Simulation summary

crystal & system & theory & remark & result \\
\hline
Σ59 (7-13)[11-2] symmetric tilt grain boundary in fcc Ag & - & r2SCAN meta-GGA & - & minimum Ag-Ag internuclear distance 2.63 Å \\
Ag solute at the Σ9 (221)[1-10] STGB in fcc Cu & substituting for Cu, 5.21 solute atoms per nm² & r2SCAN meta-GGA & the solute changed the boundary's structure & minimum Ag-Ag internuclear distance 2.53 Å; minimum Ag–Cu separation 2.72 Å; q$_{Bader}$(Ag solute) -0.05 e; extra boundary-normal displacement of the grains compared with the clean boundary (positive = expansion) 0.18 Å \\